HSE gives the complex formed by a Se dopant on an As site and an O dopant on an As site (Se_As–O_As) in ZB gallium arsenide (charge +1, spin 1/2, about Cs symmetry, nucleus: As with 4 Ga at 2.43 to 2.46 Å, 6.32 Å from the atom with the most spin) (remark: this charge is never the stable one; rough, as it's sensitive to the k-mesh) a ⁷⁵As nuclear quadrupole coupling constant of 19.0 MHz and a η_Q of 0.08.